Simulation summary

1. InAlAsSb [Pmm2, no. 25], -1.5% biaxial strain parallel to (100): HSE06@PBE calculated energy band gap 0.81 eV
2. MnFe2Si [R-3m, no. 166], +1.5% biaxial strain in (11-20), no Poisson relaxation: GGA-PBE (remark: doubtful) calculated energy band gap 0.00 eV
3. KFeTe2 [C2/c, no. 15], +1.5% biaxial strain parallel to (010): GGA-PBE cell parameter a 7.918 Å, b-axis lattice constant 12.58 Å, cell parameter along the c axis 6.021 Å, ρ_calc 4.215 g/cm^3, avg. NN distance rNN 2.831 Å, minimum first-shell distance around Fe 2.549 Å
4. NaLiB2O4 [I-4, no. 82], -3.6% uniaxial strain parallel to [110]: SCAN (remark: doubtful) mh* (harmonic average over directions) 4.000 m₀
5. TlSe-type indium monotelluride: vdW-DF-C09 frequency of the lowest Γ-point optical mode (negative values denote imaginary frequencies) 12.44 cm-1
6. tungsten diphosphide (WP2) [Pa-3, no. 205]: r2SCAN+rVV10 (remark: doubtful: it includes the strain energy of another functional's geometry) ΔHf 0.38 eV per atom
7. ordered Mg0.2Cd0.8S [I-4m2, no. 119], using the MgCd4Se5 cell parameters: GGA-PBEsol calculated energy band gap 1.03 eV
8. IrP2 [P21/c]: GGA-PBE atomic volume 15.5 A^3/atom
9. GeSiN2O [Cc], +1% biaxial strain in the (100) plane: GGA-PBE atomic volume 13.4 A^3/atom
10. niobium(V) oxide (Nb2O5) [Pmm2, no. 25], +1% biaxial strain in (010), no Poisson relaxation: LDA mh* (harmonic average over directions) 1.879 m₀
11. 4H-silicon carbide, +2.4% biaxial strain parallel to (0001): HSE06@PBE calculated direct band gap 4.301 eV; vs observed: unstrained SiC (cubic, F-43m): smallest direct gap = 6.0 eV (300 K)
12. Ga2AlP2Sb [P3m1, no. 156]: SevenNet-0 (machine-learned potential) incompressibility 65 GPa
13. ordered Si0.5Ge0.2Sn0.3 [R3m, no. 160], -3% biaxial strain parallel to (0001): GGA-PBEsol cell parameter a 3.957 Å, cell parameter along the c axis 51.92 Å, ρ_calc 4.540 g/cm^3, avg. NN distance rNN 2.443 Å, minimum first-shell distance around Si 2.353 Å, maximum first-shell Si–neighbour separation r_max 2.542 Å
14. Ta2WMoS8 [Pmm2, no. 25]: TPSS average DOS within approximately ±0.4 eV of the Fermi level 0.328 states/eV per atom
15. PdAuSn4Sb4 [C222, no. 21]: GGA-PBE atomic volume 26.6 A^3/atom
16. ordered AlP0.25As0.75 [Amm2, no. 38]: LDA frequency of the lowest Γ-point optical mode (negative values denote imaginary frequencies) 74.27 cm-1
17. TaVO5 [Cmmm, no. 65]: LDA average DOS within approximately ±0.4 eV of the Fermi level 0.169 states/eV per atom
18. Heusler FeCo2In [Fm-3m, no. 225], +1.5% biaxial strain parallel to (001): GGA-PBEsol mean carrier speed at the Fermi energy 5.434 10⁵ m/s, largest atomic spin magnetic moment 2.800 μB, elastic strain energy 3.359 meV/atom, average in-plane stress (tensile positive) 2.765 GPa
19. TiPtSTe3, isolated sheet, biaxial strain ε∥ = -0.75%: PET-OMat-S (machine-learned potential) elastic strain energy 0.846 meV/atom, mean in-plane 2D stress (positive = tensile) -0.472 N/m
20. CuPt-ordered Ga0.5Al0.5As: GFN1-xTB (tight binding) frequency of the lowest Γ-point optical mode (negative values denote imaginary frequencies) 44.33 cm-1
21. SrMn2F8 [I422, no. 97]: PBE+U total magnetic moment per atom 0.00 μ_B/atom
22. SnSiGe2 [Fmm2], +3% biaxial strain in the (001) plane: GGA-PBE average DOS within approximately ±0.2 eV of the Fermi level 0.087 states/eV per atom
23. ordered Sc0.5Al0.5N [P3m1, no. 156], +2.4% uniaxial strain parallel to [11-20]: PET-OMAD-S+D3(BJ) (machine-learned potential) atomic volume 12.0 A^3/atom
24. La2Co2GaB2 [C2/c, no. 15]: GGA-PBE ΔHf -0.26 eV per atom
25. mercury(I) iodide (HgI) [Pm-3m, no. 221]: r2SCAN+D3(BJ) ρ_calc 8.971 g/cm^3, avg. NN distance rNN 3.402 Å, cell parameter a 3.928 Å, minimum distance from Hg to any other atom 3.402 Å; vs observed: HgI (moschelite, I4/mmm): density = 7.75 g/cm³ (X-ray density from cell)
26. rutile-type magnesium fluoride, +1.6% biaxial strain parallel to (001): GGA-PBE cell parameter a 4.759 Å, cell parameter along the c axis 3.056 Å, ρ_calc 2.989 g/cm^3, avg. NN distance rNN 2.020 Å, minimum first-shell distance around Mg 2.020 Å, maximum first-shell Mg–neighbour separation r_max 2.044 Å; vs observed: unstrained MgF2 (sellaite, P42/mnm): density = 3.177 g/cm³ (X-ray); unstrained MgF2 (sellaite, rutile type, P42/mnm): a = 4.621, c = 3.05 Å (291 K, X-ray diffraction)
27. Mo2SSe2Te [P21/m], +1.2% biaxial strain in the (001) plane: PBE+D3(BJ) effective mass of electrons 0.67 m₀
28. CuAu-ordered GaP0.5As0.5: GGA-PBE (remark: without LO-TO splitting) highest-frequency Γ mode without LO–TO splitting 338 cm-1
29. InGaSe2 [P4/mmm]: GGA-PBEsol ΔHf -0.44 eV per atom
30. CdZn2 [P6/mmm, no. 191]: PET-OMAD-S (machine-learned potential) ΔHf 0.09 eV per atom
31. CoNi3Si4 [R3], +3% biaxial strain in the (0001) plane: PET-OMAD-S (machine-learned potential) elastic strain energy 16.12 meV/atom, average in-plane stress (tensile positive) 7.206 GPa
32. FeYAsS [P4/nmm]: SevenNet-l3i5 (machine-learned potential) (remark: doubtful: it relaxed to a cell whose proportions differ from the given one's by over 8%) frequency of the lowest Γ-point optical mode (negative values denote imaginary frequencies) -74.12 cm-1